DFT results

clean Cu(111), ordered monolayer of the thiol C4H10S (R-SH → RS* + ½ H2, R = butyl), grafting density 5.21 molecules/nm², 2 per simulation cell | r2SCAN+rVV10 on rev-vdW-DF2 geometries (remark: not checked against measurements; without the metal adatoms that real thiolates bind) | reaction energy per molecule (from the uncoated surface and the gas, negative if favourable) -1.59 eV
bare monoclinic HfO2(001), ordered monolayer of the thiol C12H26S (R-SH → RS* + H*, R = dodecyl, H* on a surface anion), 2.53 molecules per nm², 2 per cell | rev-vdW-DF2 (remark: not checked against measurements; includes a rearrangement of the surface) | reaction energy per molecule (from the uncoated surface and the gas, negative if favourable) -2.47 eV | reaction energy per area (from the uncoated surface and the gas, negative if favourable) -6.2 eV/nm²